DFT (r2SCAN) run on near-interface oxygen vacancy in a-HfO₂/a-SiO₂, at a depth of 0.8 Å in amorphous SiO₂ from interface 1 (remark: one site in one model; one charge is only metastable; a nearby site is lower; a lower state of another sort isn't counted; includes a wider rearrangement of the stack; an unsure charge correction; the same calculation in HSE06 missed its lab check) finished: trap energy ET − EV for the 0/-2 transition, with respect to the a-HfO₂ valence band = 4.72 eV
hybrid DFT (HSE06) run on near-interfacial V_O defect containing 2 added F atoms, a-HfO₂ on a-Al₂O₃, at a depth of 0.1 Å in amorphous Al₂O₃ from interface 1 (remark: one site in one model; a metastable level; includes a wider rearrangement of the stack; involves a charge at which the stack's own anions bond to each other; its depth differs with its charge; this method missed its lab check) finished: trap energy ET − EV for the +2/+1 transition, with respect to the a-HfO₂ valence band = 1.58 eV